Calculated properties

Σ7 (321)[-111] symmetric tilt grain boundary in fcc Cu, tension along z (GB normal) at 0 K, ε_xx = ε_yy = 0, 50-site bicrystal, min. width 4.4 Å, inter-GB distance 12 Å, ENCUT = 450 eV, ε_zz referred to the pure bicrystal length, σ_zz > 0 for tension by DFT-r2SCAN (remark: not fully relaxed) => normal stress at 14.25% strain 10.7 GPa, normal stress at 15% strain 9.5 GPa